Calculated properties

B2GP-PLYP-D3(BJ)//ωB97X-D3(BJ) predicts that the gas-phase dissociative ionization e⁻ + GaMe2(dmae) → GaMe(dmae)⁺ + CH3 + 2 e⁻ (dmae: 2-dimethylaminoethoxo) (remark: not checked against measurements) has a thermochemical threshold at 0 K of 8.31 eV.
r2SCAN-D4//ωB97X-D3(BJ) predicts that gaseous RuF3(OH) (name: trifluoro(hydroxo)ruthenium) (remark: not checked against measurements; a ground state's spin is unsure) has a vertical ionization energy of 11.27 eV, an adiabatic ionization energy of 10.34 eV, an electron affinity at the fixed neutral geometry of 3.24 eV and an EA (adiabatic) of 3.61 eV.